DFT results

Sn4S5Se3 in Cm (+3% uniaxial strain along [010]) was studied in PBE+D3(BJ), where its distance from tin to the furthest atom in its first coordination sphere equals 2.729 Å and its ⟨ε_⊥⟩ equals -0.965 %. Within PBE, InGaScAlO6 in Cm (+3% uniaxial strain along [010]) is found to have an average volume per atom of 12.0 Å3/atom. Experimentally, unstrained AlN (wurtzite, P63mc) has a band gap of 5.9 eV (300 K). Within PBEsol, 2H-AlN (+2.25% shear strain between [0001] and [1-100]) is found to have a calculated minimum direct band gap of 4.086 eV. Ru2CrAg2 in I4/mmm (at 7.5 GPa) was studied in CHGNet 0.3.0 (machine-learned potential), where its average volume per atom equals 15.1 Å3/atom. Within PET-MAD-S 1.6 (machine-learned potential), Ge2BiSb3Te8 in C222 is found to have an E_f of -0.01 eV per atom. Sc2Ge2Te5 in P-3m1 (at 4 GPa) was studied in LDA (remark: doubtful: the gap is so narrow that the bands may be crossed or inverted), where its calculated energy band gap equals 0.11 eV. CsTlH2 in R-3m was studied in revTPSS (remark: doubtful: it includes the strain energy of another functional's geometry), where its E_f equals 0.18 eV per atom. ZrHf2SSe5 in P3m1 was studied in GW (G0W0@PBE), where its calculated minimum direct band gap equals 1.946 eV. Within GLLB-SC, Ge3Si3N8 in R-3m is found to have an electron effective mass of 0.35 mₑ. Within PET-MAD-S 1.6 (machine-learned potential), BaAl2HfO6 in P4/mmm (at 5 GPa) is found to have an average volume per atom of 10.2 Å3/atom. Cd3Zn3S5Se in P3m1 (+2% uniaxial strain along [11-20]) was studied in HSE06@PBE, where its calculated energy band gap equals 2.16 eV. Within PBE, CsPbF3 in R3c is found to have an E_f of -2.53 eV per atom. Within PBE, InAl2P3 in Pmm2 (-3.6% biaxial strain in the (010) plane) is found to have an energy relative to the unstrained structure of 28.32 meV per atom and an avg. in-plane stress (+ = tension) of -5.661 GPa. Within PBEsol, Ba3B2As4 in P212121 is found to have an average volume per atom of 30.2 Å3/atom. Experiment gives unstrained YAl2Si2 (CaAl2Si2 type, P-3m1) a band gap of 0 eV (a metal, no gap). YAl2Si2 in P-3m1 (-1.2% uniaxial strain along [1-100]) was studied in LAK, where its calculated energy band gap equals 0.00 eV. ordered Ga0.5Al0.5Sb in P-4m2 was studied in PBE+D3(BJ), where its calculated minimum direct band gap equals 0.543 eV. TiZrO4 in R-3m (at 3 GPa) was studied in LAK, where its hole eff. mass (directional harmonic avg.) equals 0.660 mₑ. Within PBEsol, cubic perovskite RbMgF3 is found to have an electron effective mass of 0.46 mₑ. Ti3VC2N2 in Cm was studied in PET-MAD-S 1.6 (machine-learned potential), where its K_0 equals 268 GPa. Within PBE+D3, MgGeN2 in P3m1 (-0.8% uniaxial strain along [0001]) is found to have an average volume per atom of 12.0 Å3/atom. Within PBE+U, Gd3RuAu5 in R-3 is found to have an average volume per atom of 21.7 Å3/atom. In experiments on unstrained AlSb (zincblende, F-43m), the density is 4.279 g/cm³. cubic AlSb (-4.5% biaxial strain in the (001) plane) was studied in LDA, where its mass density equals 4.505 g/cm3, its average distance from each atom to its closest neighbor equals 2.616 Å, its shortest center-to-vertex distance in the Sb coordination polyhedron equals 2.616 Å, its distance from antimony to the furthest atom in its first coordination sphere equals 2.616 Å and its out-of-plane strain normal to (001) equals 4.416 %. RuNbP2 in P3m1 (at 6 GPa) was studied in PBE, where its a equals 3.977 Å, its cell parameter along the c axis equals 4.991 Å, its mass density equals 6.216 g/cm3, its average distance from each atom to its closest neighbor equals 2.371 Å and its avg. NN distance at the P site (4 neighbors) equals 2.391 Å. In experiments on GaAs0.5Sb0.5 (alloy, F-43m), the band gap is 0.81 eV. Within PBE0, CuAu-ordered GaAs0.5Sb0.5 in P-4m2 is found to have a calculated minimum direct band gap of 1.121 eV.